r2SCAN+D3(BJ)+SOC predicts that Sr₂Pt₅Cd₅ (space group #38) has a DOS near EF (about ±0.4 eV) of 0.399 states/eV per atom.
DFT-PBE gives rhombohedral Sb (space group R-3m) an a of 4.368 angstrom, a unit-cell parameter c of 11.45 angstrom, a ρ of 6.411 g/cm^3 and an avg. NN distance rNN of 2.945 angstrom. When it is measured, a = 4.3, c = 11.24 Å (A7, hexagonal axes) and the density is 6.69 g/cm³ (grey).
SevenNet-0 (machine-learned potential) gives ZrSi3O8 (space group Pm) a formation enthalpy of -2.7 eV per atom.
SevenNet-0 (machine-learned potential) gives RuCoAl₂ (space group #123) a bulk modulus K of 194 GPa.
DFT-PBE predicts that CuTaO₃ (space group #167) has a bulk modulus K of 216 GPa.
HSE06@PBE predicts that rutile SnO2 (space group P42/mnm) has a calculated energy band gap of 3.0 eV. Experiment gives it a band gap of 3.6 eV (bulk).
MACE-MPA-0 (machine-learned potential) gives InGaPSb (space group R3m) a V/N of 29 Å³/atom.
r2SCAN+D3(BJ) gives NbMoSe₃Te (space group #156) (+2% biaxial strain in the (0001) plane, other dimensions held) an avg. NN distance rNN of 2.613 angstrom, a minimum first-shell distance around Te of 2.790 angstrom and a longest Te–neighbour distance in the first coordination sphere of 2.790 angstrom.
PET-OMat-S (machine-learned potential) gives In4SeS3 (space group Pm) (remark: doubtful: it relaxed to a cell whose proportions differ from the given one's by over 8%; without LO-TO splitting) an ω_max(Γ) of 308 cm^-1.
PET-OMAD-S+D3(BJ) (machine-learned potential) gives HfSi₃C₄ (space group #160) a minimum optical phonon frequency ω_min at the Γ point (imaginary modes negative) of 58.12 cm^-1.
DFT-PBEsol predicts that MnFePtNi (space group Pmmm) (remark: doubtful) has an avg. Fermi velocity vF of 2.951 10⁵ m/s.
AM05 gives In3As2Sb (space group Pm) (remark: doubtful: it includes the strain energy of another functional's geometry) a formation enthalpy of -0.2 eV per atom.